Calculated properties

crystal, case, theory, remark, result
the aqueous cleavage of the Ge-O bond of Ge(OH)F2-OSiH3 (a cluster model of SiGe's oxide) by HCl, "3 further explicit waters, etchant at 1 mol/L, its parts already together, associative path", PBE0-D3(BJ)/SMD//B3LYP-D4, "this method missed its lab check; another path, with a much lower barrier, may be taken instead", "overall free-energy barrier ΔG‡ (25 °C, largest climb from the reactants or any earlier minimum) 33.5 kJ/mol; log10 of the per-bond transition state theory rate in s⁻¹ at 25 °C with 1 M preformed etchant complex 6.9"
Si–C bond cleavage in the SiC or SiCO cluster model Si(OH)F2-CH2SiH3 by NH2O⁻ in aqueous solution, "extra explicit waters: 3, etchant: 1 M, mechanism: associative", DLPNO-CCSD(T)/CBS//B3LYP-D4 plus ωB97M-V/SMD solvation, this method missed its lab check, "effective activation Gibbs energy at 25 °C (maximum rise above the lowest preceding minimum, reactants and off-path minima included) 125.8 kJ/mol; per-bond log10 TST rate (rate in s⁻¹) for 1 M etchant at T = 25 °C -9.2"